Compound  Symmetry  System  Functional  Result
rhombohedral In3Ga4P4As3  R3m  (0001) in-plane biaxial strain of -4.5%  HSE  a-axis length 3.888 Å; c 71.30 Å; D_calc 5.189 g/cm3; ⟨d_NN⟩ 2.410 Å; d_min(Ga–first shell) 2.351 Å; first-shell Ga bond distance (max.) 2.449 Å
orthorhombic In5GaAs4Sb2  Pmm2  -  r²SCAN  a-axis length 4.376 Å; cell parameter along the b axis 4.378 Å; c 18.56 Å; D_calc 5.543 g/cm3; ⟨d_NN⟩ 2.661 Å
TaMo2Se6  Cm  -0.8% biaxial strain in the (001) plane  r²SCAN+D3(BJ)  a-axis length 17.34 Å; cell parameter along the b axis 3.338 Å; c 6.684 Å; D_calc 7.593 g/cm3; ⟨d_NN⟩ 2.532 Å; d_min(Se–first shell) 2.510 Å
trigonal La6TiNbBi10  P-31m  -  r²SCAN  a-axis length 9.837 Å; c 6.453 Å; D_calc 9.408 g/cm3; ⟨d_NN⟩ 3.132 Å